First-principles data

[transition-state theory on HSE06-D3(BJ)//r2SCAN+rVV10] amorphous SiO2 with 4.1 OH/nm², HfCl4 adsorbed on a full inhibitor layer of bis(dimethylamino)dimethylsilane (bound by SiMe2(NMe2)2 + H* → SiC4H12N* + C2H7N; 2.1 per nm²), supercell area of 1.45 nm² (remark: not checked against measurements; one patch of a glass that a learned potential made; the slab has a lower form; with estimated vibrations): activation energy for molecular desorption from the Arrhenius equation at 250 °C = 1.07 eV, lg(k_des/s⁻¹), molecular desorption, T = 150 °C = 5.2, lg(k_des/s⁻¹), molecular desorption, T = 250 °C = 7.7, lg(k_des/s⁻¹), molecular desorption, T = 350 °C = 9.3